Calculated properties

the gas-phase dissociative electron attachment e⁻ + IrF(CO)3 → IrF(CO)2⁻ + CO by CCSD(T)//ωB97X-D3(BJ) (remark: not checked against measurements) → thermodynamic energy threshold E_thr at 0 K -0.52 eV
GaN (P63mc), cleavage through a sheet of interstitial Li in the (10-10) plane, wurtzite structure, 1.51 Li per nm² or 1 per 4 primitive cells of the plane, neutral cell, cut between atomic planes 1.84 Å apart, with Ga and N outermost on both sides, with Li on the relaxed surface after cleaving by r²SCAN → Li Bader charge 0.90 e, d_min(Li-N) 2.008 angstrom, Li height above the topmost host atom 1.31 angstrom, Li site moment, m(Li) 0.00 μB
4H polytype of SiC (P6₃mc) with selenium substituted for 6.25% of its silicon atoms (3.0×10²¹ dopants per cm³), periodic array of neutral dopants, site beside 4 C (quasi-cubic), at the undoped r2SCAN lattice, site symmetry m by r²SCAN (remark: not checked against measurements; another form is close in energy, and other methods may prefer it) → stress-free strain along c 0.917 %, strain ⊥ c expected on cell optimisation 0.725 %, lattice strain Δa/a0 normalised by the number of dopant atoms per unit volume 2.61 Å^3, theoretical ΔEg from dopant-induced strain only -0.008 eV
Si in place of one Ni atom 1.4 Å below the Al-terminated NiAl(100) surface by r2SCAN+rVV10 on rescaled rev-vdW-DF2 geometries (remark: the same calculation in rev-vdW-DF2 missed its lab check on pure metals; metastable, as the impurity lies over 1 eV lower away from the site) → segregation energy ΔE_seg referenced to a like site 4.3 Å beneath the surface (negative values favour this site) -0.25 eV
hydroxylated α-Al₂O₃(0001) surface with 15.3 bridging OH groups per nm², band of the symmetric Si-C stretch of CH3 bonded to Si (one mode per cell) at the reacting site after the step O-H* + SiMe3Cl → O-SiMe3* + HCl, computational cell 1.4 nm² in area by GGA-PBEsol (remark: the product may have lower forms) → mean length of the bonds involved in the stretch 1.886 angstrom
amorphous indium zinc oxide with an atomic In:Zn ratio of 1:5, nearest metal to an H on metal at interstitial H (charge -1) by LAK ΔSCF on r2SCAN geometries (remark: not checked against measurements; a learned potential made the glass; without the cell's charged background, about 0.2 eV higher per unit of positive charge; some sites aren't minima in HSE06; some sites include a lasting rearrangement of the glass; most sites probably have a lower form) → mean Zn 2p core-level binding-energy shift over 22 Zn sites (relative to the Zn mean in the defect-free film) 0.07 eV, minimum Zn 2p core-level shift (CLS) across 22 Zn sites, referenced to the mean Zn binding energy in the defect-free film -0.44 eV, ΔBE(Zn 2p) relative to the Zn mean in the defect-free film (max of 22 Zn sites) 0.72 eV, mean core-level binding-energy shift ΔEB of Zn 2p (19 sites bonded to 3 O and 1 H, zero at the Zn average of the defect-free film) 0.05 eV, mean core-level binding-energy shift ΔEB of Zn 2p (3 sites bonded to 4 O and 1 H, zero at the Zn average of the defect-free film) 0.20 eV
interstitial H near the HfO₂/GaN(0001) interface, N-face (0001̄) GaN against a-HfO₂, interface 2, 4.6 Å into the amorphous side, neighbours 1 O (charge +1) or 3 Hf (charge -1) by HSE (remark: one site in one model; the H stays a proton, with its electrons on the stack's own atoms; this method missed its lab check) → defect effective U parameter centered on charge state 0 -2.42 eV
4H-SiC, defect pair of vanadium incorporated on the Si sublattice and the H interstitial, 4H polytype, charge -1, spin 1/2, on the hexagonal site of Si, about Cs symmetry, nucleus: C with 3 Si at 1.84 to 1.87 Å and 1 V at 2.00 Å, 2.0 Å from the atom with the most spin, mean of 2 alike by HSE (remark: a mean over unlike nuclei or directions) → principal ¹³C hyperfine coupling constant of smallest magnitude -14.7 MHz, principal ¹³C hyperfine coupling constant of intermediate magnitude -18.0 MHz, largest-magnitude principal component of the carbon-13 HFC tensor -19.1 MHz, part of the ¹³C hyperfine constant a_iso due to core-electron spin polarization 3.43 MHz
wurtzite AlN, W incorporated on the Al sublattice, charge +1, spin 1, about C3v symmetry, nucleus: N with 4 Al at 1.91 to 1.99 Å and 1 W at 2.72 Å, 2.72 Å from the atom with the most spin by r2SCAN on HSE06 geometries (remark: in a test radical the isotropic part was over 25% off the all-electron value) → isotropic part of the nitrogen-14 hyperfine tensor 0.10 MHz, ¹⁴N anisotropic hyperfine constant b (A∥ = a + 2b) -0.04 MHz
Al self-adatom on Al(111) with 25 at.% Ti in the outermost layer by r2SCAN+rVV10 (remark: this method missed its lab check on metal adatoms; the added element's arrangement is assumed) → adatom adsorption energy, E_ads = E(slab+atom) − E(slab) − E(atom) -2.682 eV
α-cristobalite SiO₂(101) surface with 4.9 single silanol groups per nm², band of the antisymmetric deformation of CH3 bonded to C (mixed with the scissor of CH2 bonded to C and N; 2 modes per cell) at the reacting site before the step O-Hf(NEtMe)(OH)2* + H2O → O-Hf(OH)3* + HNEtMe (earlier: Hf(NEtMe)4 binds at O-H and loses NEtMe as HNEtMe, then H2O replaces the grafted group's NEtMe with OH, releasing HNEtMe (twice)), computational cell 1.6 nm² in area by r2SCAN+rVV10 (remark: such values missed their lab check in r2SCAN+rVV10) → harmonic vibrational frequency (intensity-weighted average) 1484 cm^-1, ν̃_harm with H replaced by ²H 1077 cm^-1
beta-Ga₂O₃ (C2/m), defect pair of Ca incorporated on the Ga sublattice and Ti incorporated on the Ga sublattice, charge +1, spin 1/2, on the Ga site with 6 O at a mean 2.00 Å and the Ga site with 6 O at a mean 2.00 Å, about C1 symmetry, nucleus: Ca with 6 O at 2.14 to 2.30 Å, part of the defect, 2.3 Å from the atom with the most spin by HSE (remark: the sign means little, as η is near 1) → calcium-43 NQCC -3.89 MHz, asymmetry of the EFG tensor 0.92
hydroxylated bixbyite Y2O3(111), with 3.1 bridging OH per nm², band of the umbrella of CH3 bonded to Si (3 modes per cell) at the reacting site after the step O-H* + SiMe3(NMe2) → O-SiMe3* + HNMe2, 1.9 nm² cell by r2SCAN+rVV10 (remark: such values missed their lab check in r2SCAN+rVV10; the product may have lower forms) → harmonic vibrational frequency (intensity-weighted average) 1255 cm^-1, ν̃_harm with H replaced by ²H 996 cm^-1
hexagonal La₂O₃ (P3̄m1), defect pair of interstitial O and interstitial O, charge -1, spin 1/2, about C1 symmetry, nucleus: La with 7 O at 2.32 to 2.78 Å, 4.81 Å from the atom with the most spin by HSE (remark: this charge is never the stable one; the isotropic part lacks core polarization) → eigenvalue of the ¹³⁹La hyperfine interaction tensor with the smallest absolute value 36.4 MHz, intermediate-magnitude principal value of the HFC tensor A(¹³⁹La) 36.6 MHz, principal ¹³⁹La hyperfine coupling of largest magnitude 58.3 MHz
the aqueous conversion of [Hg(C5H7O2)(H2O)3]⁺ (roughly seesaw, singlet, ligand bound by 1 C) to [Hg(C5H7O2)(H2O)]⁺ (linear, singlet, ligand bound by 1 C), balanced by liquid water; ligand, in any protonation state: acetylacetonate by PBE0-D3(BJ)/SMD//B3LYP-D4 with no outer waters (remark: not checked against measurements) → standard Gibbs energy difference (products − reactants) at 25 °C -6.3 kJ/mol
N at the O site near the GaN(0001) interface with Al₂O₃ on top, interface 2 between GaN (N face, (0001̄)) and amorphous Al₂O₃, 1.1 Å into the Al₂O₃, 3 Al nearest neighbours by HSE (remark: one site in one model; this method missed its lab check) → isotropic 14N hyperfine splitting constant of the atom bearing the most spin density, in the 0 charge state 26.5 MHz
aqueous-phase reaction between HOCl and SiH₂(OH)(AsH₂) forming HCl and SiH₂(OH)(OAsH₂), 1 M undissociated species in pure water, implicit solvent only by ωB97M-V/SMD//B3LYP-D4 (remark: checked against only a few measurements) → ΔrG(25 °C) -303.5 kJ/mol, reaction energy (electronic, no ZPE or thermal corrections) -308.7 kJ/mol
amorphous indium zinc oxide with an atomic In:Zn ratio of 5:1, O atom (neighbours In at 2.07 Å (which has 5 O), In at 2.07 Å (5 O), In at 2.14 Å (5 O)), pristine structure from quench run 2, 1 eV line broadening, absolute energy scale set by the measured peak of ZnO by LAK with a full core hole on r2SCAN geometries (remark: such values missed their lab check; a learned potential made the glass) → O K-edge onset energy (σ = 0.25 Mb) 531.40 eV, center of gravity of the O K-edge absorption from 528 to 548 eV 538.17 eV, energy position of peak 1 of 3 in the O K-edge X-ray absorption near-edge structure 533.1 eV, O K-edge photoabsorption peak location (no. 2 of 3) 537.7 eV, O K-edge absorption peak energy (3rd of 3 peaks) 543.3 eV
bare Co(0001) slab, Cl atom (bonded to 3 Co of the surface; one of 3 alike) of the adsorbed product of the step MoCl3* → MoCl2* + Cl* (earlier: MoCl5 dissociates at its bond to Cl, then the fragment gives Cl to the face), θ = 1.19 nm⁻² by RPBE ΔSCF on r2SCAN+rVV10 geometries (remark: its lab check passed, but had no case like this; the product may have lower forms) → Cl 2p3/2 BE (vs. EF, one-point calibration to experiment) 198.61 eV
Ru2Al3 (I4/mmm), dissolved Fe, rich limits set by the pure elements or spontaneous vacancies, ignoring other compounds by optB86b-vdW on r2SCAN geometries (remark: the same calculation in r2SCAN missed its lab check; this route is in doubt) → equilibrium activation energy Q for diffusion via Ru vacancies in the Ru-rich limit, measured from its lowest-energy site 6.00 eV, activation energy for Al-vacancy-mediated diffusion at equilibrium under Ru-rich conditions, referenced to the most stable site 2.53 eV, activation energy for Ru-vacancy-mediated diffusion at equilibrium under Al-rich conditions, referenced to the most stable site 3.53 eV, equilibrium activation energy Q for diffusion via Al vacancies in the Al-rich limit, measured from its lowest-energy site 5.63 eV
amorphous gallium zinc oxide with an atomic Ga:Zn ratio of 5:1, Zn atom (bonded to 4 O; 3.79 Å from the defect) at an O vacancy holding one H (charge +1; as H on metal; the missing O was bonded to 2 Ga and 1 Zn; nearest metals Ga at 1.8 Å, Ga at 2.2 Å, Zn at 2.4 Å, Ga at 2.9 Å and Ga at 3.1 Å) by r²SCAN (remark: not checked against measurements; a learned potential made the glass; without the cell's charged background, about 0.2 eV higher per unit of positive charge; with the core hole its sign may differ) → Zn 1s BE shift (initial state only) vs. mean Zn BE of the defect-free film 0.09 eV, ΔEB(Zn 1s, initial state) with respect to the same site in the defect-free cell -0.26 eV
layered hexagonal phase of Al₀.₇₅Sc₀.₂₅N containing zinc at 2.08% and hafnium at 2.08% of the cation sites, constrained to stay flat, fully relaxed, single Al₃₄Sc₁₂HfZnN₄₈ SQS by r2SCAN+rVV10 (remark: not checked against measurements) → a lattice parameter 3.403 angstrom, c 4.280 angstrom
the reaction H2* + F* → HF* + H* on Ru/Si-terminated CsCl-type RuSi(110) precovered with 15.4 F per nm², 0.97 nm² cell by harmonic transition-state theory on r2SCAN+rVV10//rev-vdW-DF2 (remark: the same calculation in rev-vdW-DF2 missed its lab check on clean surfaces' barriers; the surface itself rearranges; the layer rearranges into a lower form than its reference; an adsorbed state may be short-lived; the layer has a lower arrangement that the search missed; the search may have missed a lower arrangement of the layer; may include a further rebuilding of the surface; the layer is metastable) → lg(kf/s⁻¹) at 200 °C, site-normalised, unit coverages 6.2, lg(kf/s⁻¹) at 300 °C, site-normalised, unit coverages 7.4, lg(kf/s⁻¹) at 400 °C, site-normalised, unit coverages 8.2, base-10 logarithm of the per-site reverse rate constant in s⁻¹ at 300 °C and unit coverages 1.3
bare rhodium (111) substrate, band of the rock of CH3 bonded to Al and Rh (the lower in wavenumber of 2 such; one mode per cell) at the reacting site after the step AlMe3 → AlMe2* + Me*, computational cell 1.0 nm² in area by GGA-PBEsol (remark: not checked against measurements; the product may have lower forms) → infrared intensity per cell for polarization perpendicular to the surface 1.9 km/mol
SnO₂(110) (rutile), hydroxylated, with 4.7 terminal OH/nm² and 4.7 bridging OH/nm², O atom (in C2H6GaO; bonded to H and Ga; accepting an H bond from O, donating an H bond to O) of the adsorbed product of the step O-GaEt2* + H2O → O-GaEt(OH)* + C2H6 (earlier: GaEt3 binds at O-H and loses Et as C2H6), θ = 0.78 nm⁻² by HSE06 ΔSCF on r2SCAN+rVV10 geometries (remark: its lab check passed, but had no case like this; the product may have lower forms) → O 1s BE (vs. E_vac of the adsorbate-free surface, one-point calibration to experiment) 536.49 eV, binding energy offset of the oxygen 1s photoemission peak from the substrate's own peak 0.46 eV
bilayer van der Waals heterostructure of MgBr₂ on GaSe with parallel AbbA CaB stacking, stacking sequence read from the bottom up, capital letters denote anions, lattice-matched by strain by rev-vdW-DF2 with spin-orbit coupling (remark: not checked against measurements) → valence band maximum with respect to the top-side vacuum level, at 0.21 of the Γ→K distance -5.798 eV, fraction of the VBM probability density in layer 1 from the bottom 96 %, fraction of the VBM probability density in layer 2 from the bottom 4 %, conduction band edge at Γ with respect to the vacuum level above the slab -4.064 eV, CBM weight on layer 1 from the bottom 97 %, CBM weight on layer 2 from the bottom 3 %
rutile TiO2 (P42/mnm), Pt on Ti's site, charge -1, spin 1/2, about D2h symmetry, nucleus: Ti with 6 O at 1.88 to 1.99 Å, 3.58 Å from the atom with the most spin, mean of 4 alike by DD-PBE0 on HSE06 geometries (remark: hardly checked against measurements for such a metal; much of the isotropic part may be the PAW potential's error; the orbital term is left out, and may be large) → isotropic hyperfine parameter a for ⁴⁷Ti 5.25 MHz
gaseous SiCl3(NH3), name: amminetrichlorosilicon by binary-encounter-Bethe (BEB) theory on G0W0 levels//ωB97X-D3(BJ) (remark: not checked against measurements) → Maxwell-averaged electron ionisation rate coefficient ⟨σv⟩ at Te = 2 eV 5.3e-16 m³/s, Maxwell-averaged electron ionisation rate coefficient ⟨σv⟩ at Te = 3 eV 4.1e-15 m³/s, Maxwell-averaged electron ionisation rate coefficient ⟨σv⟩ at Te = 5 eV 2.6e-14 m³/s, Maxwell-averaged electron ionisation rate coefficient ⟨σv⟩ at Te = 10 eV 1.3e-13 m³/s
amorphous In-Zn oxide (In:Zn = 1:2), O atom (bonded to 2 In and 1 Zn; 3.60 Å from the defect) at interstitial H (charge -1; as a hydroxyl; nearest metals Zn at 2.5 Å, In at 2.8 Å, Zn at 2.9 Å, Zn at 3.1 Å and In at 3.1 Å) by LAK on r2SCAN geometries (remark: such values missed their lab check; a learned potential made the glass; it may ionize in a larger cell; metals trap two of the electrons, and in HSE06 such forms are almost never as stable as charge +1) → ¹⁷O quadrupolar coupling constant C_Q 4.42 MHz
SiH₃CH₃* → SiH₂CH₃* + H* on CoSi₂(111), Si-terminated, 0.7 iPr-DAD nm⁻² precoverage, 1.49 nm² cell, iPr-dad: 1,4-diisopropyl-1,4-diazabutadiene by r2SCAN+rVV10//rev-vdW-DF2 (remark: the same calculation in rev-vdW-DF2 missed its lab check on clean surfaces' barriers; DFT didn't follow the whole path; an earlier saddle may be higher; the top lies below the separated reactants or products) → Ea from the adsorbed reactant -0.20 eV, reverse activation barrier from the separately adsorbed products 1.04 eV
c-Si, N interstitial by DD-RSH-CAM (remark: a lower state may be missing; unreliable, as a larger cell changes the relaxation energy greatly; this method missed its lab check on levels) → reorganisation energy λ for electron capture by a centre of charge +1 0.29 eV
thermal ALD of RhAl on Al/Rh-terminated RhAl(110) from [RhCl(CO)2]2, then Al(C2H5)3, doses: 10 Pa for 2 s then 100 Pa for 10 s, with 5 s purges by a mean-field microkinetic model on optB88-vdW//rev-vdW-DF2 (worse than guessing on published processes) (remark: this model missed its lab check; growth from the precursor alone may be false; the model has no sink for the precursor's carbon, so any that stays limits growth; self-limited growth, with solid C favoured) → net growth per cycle (GPC) of Al at 100 °C 3.1 atoms/nm², net growth per cycle (GPC) of Rh at 100 °C 3.1 atoms/nm²